Simulation summary

compound & case & method & remark & result \\
\hline
Si(100)-(2×1), with one H on each dimer atom & full inhibitor layer of 3-hexyne (bound by hexyne + H* → C6H11*), 1.18 nm² cell, 3.4 molecules per nm² & rev-vdW-DF2//r2SCAN+rVV10 & r2SCAN+rVV10 missed its lab check on layers' densities and losses; this layer may not form & mean energy of reaction per molecule -2.00 eV; ΔE$_{rxn}$ for re-adsorbing the most weakly bound molecule -1.91 eV \\
rocksalt MgO & C on the O site (C$_\text{O}$), defect charge -2, concentration 1e20 cm⁻³, carrier-phonon scattering not included & r2SCAN + T-matrix and Boltzmann transport & this method missed its lab check on dopants that give free carriers; the defect's scattering is probably a little low & κ$_{lat}$ at 300 K with the defect modeled as a pure force-constant perturbation 45.8 W/(m·K) \\
bare NiAl(110) & Ru atom (in a molecule with no bond to the surface; bonded to 10 C) of intact adsorbed Ru(EtCp)2, coverage 1.08 per nm² & PBEsol ΔSCF on r2SCAN+rVV10 geometries & not checked against measurements; the hole is probably overscreened in this small cell; a charge-transfer final state, so the main line may lie higher; less sure for a transition metal in a compound & core-level Ru 3d5/2 binding-energy shift (relative to Ru bonded to 10 C in gaseous Ru(EtCp)2, after adding the adsorbate-free surface's work function) -0.53 eV \\
pristine copper (111) substrate & Cl atom (bonded to 3 Cu of the surface; one of 3 alike) of reacted AsCl3 (split into As (on Cu) and 3 × Cl (on Cu)), surface coverage 1.14 nm⁻² & RPBE ΔSCF on r2SCAN+rVV10 geometries & its lab check passed, but had no case like this; other products may be lower & Cl 2p3/2 core-level binding energy relative to E$_F$ (calibrated against one experimental peak) 198.38 eV \\
gas-phase ion-pair dissociation e⁻ + SeO$_2$Cl$_2$ → SeO$_2$Cl⁺ (rearranged) + Cl⁻ + e⁻ & - & B2GP-PLYP-D3(BJ)//ωB97X-D3(BJ) & not checked against measurements & 0 K thermochemical limit for the reaction 8.05 eV \\
the gas-phase ion-pair formation e⁻ + GaH3(AsH3) → GaH3⁻ + AsH3⁺ + e⁻ & - & PBE0-D3(BJ)//ωB97X-D3(BJ) & not checked against measurements & 0 K thermochemical limit for the reaction 9.77 eV \\
free-standing (001)-oriented anatase TiO$_2$ film (I41/amd, 5 cation layers thick) & before adsorption & r2SCAN+rVV10 & not checked against measurements & tensile surface stress along the 3.77 Å in-plane lattice vector (compression negative) 2.84 N/m; transverse surface stress (90° to the 3.77 Å cell axis, tensile > 0) 2.85 N/m; unsigned shear surface stress along the cell's 3.77 Å side 0.01 N/m \\
the aqueous cleavage of the Si-Si bond of Si(SiH3)F2-SiH3 (a cluster model of silicon) by water (helped by F⁻) & 3 further explicit waters, etchant at 1 mol/L, associative path & r2SCAN-D4/SMD//B3LYP-D4 & this method missed its lab check; the change with temperature is unreliable & log10 of the per-bond transition state theory rate in s⁻¹ at 80 °C in 1 M etchant 3.4 \\
clean (110) surface of tungsten & reaction Mo(NtBu)2(NMe2)2 → Mo(NtBu)(NMe2)2* + NtBu* (Mo(NtBu)2(NMe2)2 = bis(tert-butylimido)bis(dimethylamido)molybdenum) at a full inhibitor layer of butanal (bound by butanal → C4H7O* + ½ H2; 4.0 per nm²), 1.48 nm² surface unit cell, gas-phase pressure of 10 Pa & transition-state theory on optB88-vdW//r2SCAN+rVV10 & not checked against measurements; from a constrained structure, not a true saddle; its electronic state is in doubt; with estimated vibrations & base-10 logarithm of the unimolecular rate constant from the adsorbed state in s⁻¹ at 250 °C -54.5 \\
amorphous SiO2 with 4.1 OH per nm² & etch step (*O)2SiF(OH) + HF(g) + H2O(g) → (*O)SiF2(OH) + *OH + H2O(g) (HF breaking the Si-O back bond, with H2O as the proton's relay), at a site where one Si atom starts bonded to F at 1.59, O at 1.59, O at 1.61, O at 1.63 Å, 1.45 nm² cell & HSE06-D3(BJ)//r2SCAN+rVV10 & not checked against measurements; a better way to the gas may need less; one patch of a glass that a learned potential made; one site of one small amorphous model; the reference surface relaxed to a lower form; the surface is metastable, as it has a lower form & energy change on desorption of the gaseous product 0.67 eV \\
amorphous ZrO2 & reaction Zr-O + NH3 → Zr-NH2 + H-O of one molecule with one Zr-O bond, at one 2.03 Å bond picked for a low transition state, with the attacked Zr bonded to 7 O, and the leaving O to 3 Zr at angles of 106° and 110° to the bond & rev-vdW-DF2 on r2SCAN+rVV10 geometries & barely checked against measurements; a learned potential made the glass; other bonds change too; probably about 0.2 eV too low, to judge by coupled cluster on molecules; the search is unsure in glasses with a metal; the attacked bond doesn't fully break & TS energy (relative to the isolated molecule and bare glass) 0.37 eV \\
amorphous phase of In-Ga-Zn-O with 1:1:4 cation stoichiometry & In atom (bonded to 6 O; to 5 O without the defect; 1.85 Å from the defect) at an O vacancy (charge +2; the missing O was bonded to 2 In, 1 Ga and 1 Zn; nearest metals In at 1.9 Å, Zn at 2.0 Å, Ga at 2.4 Å, In at 2.6 Å and Zn at 3.2 Å) & r2SCAN meta-GGA & such values missed their lab check, which had only other elements; a learned potential made the glass & C_Q (e²qQ/h) of ¹¹⁵In 209 MHz; asymmetry η$_Q$ of the quadrupole coupling tensor 0.58 \\